{"formula": "BLiTi", "sg": "Cmcm", "xc": "PET-OMAD-S (machine-learned potential)", "remark": "without LO-TO splitting", "highest Γ-point phonon frequency [cm-1]": 872}
{"formula": "GaH₄InRb₂", "sg": "Amm2", "case": "constrained to the K₂InGaH₄ lattice", "xc": "PBEsol", "remark": "without LO-TO splitting", "highest Γ-point phonon frequency [cm-1]": 1623}